DFT results

beta-K2SO4-type Ba2SiO4 | DD-r2SCANH with spin-orbit coupling | calculated band-gap energy 7.96 eV
orthorhombic Na3CuO2 [Ibam] | DD-r2SCANH with spin-orbit coupling | calculated band-gap energy 3.73 eV